Calculated properties

(2×1)-reconstructed germanium (100) surface with one hydrogen atom bonded to each dimer atom, recoil ejection of GeH from the surface, group recoil of GeH at polar 25° from the outward normal, random open azimuth, Ge of the group 1.45 Å below the topmost atom with 3 bonds to surface Ge atoms, 1.28 nm² slab cell, 0 K | r2SCAN molecular dynamics (remark: not checked against measurements) | residual outward E_trans of escaped GeH (est., E_recoil = 7.703 eV): 0.44 eV | residual outward E_trans of escaped GeH (est., E_recoil = 9.358 eV): 1.95 eV